Sm₃Lu₃MoTe₂ in P6̄2m / GGA-PBEsol / E_form -0.63 eV/atom
LiY2Pt in Fm-3m / r²SCAN / E_form -0.70 eV/atom
CdSb2 in I4122 / r2SCAN+rVV10 / E_form -0.04 eV/atom
ZrCoAs in R3m / r²SCAN / E_form -0.80 eV/atom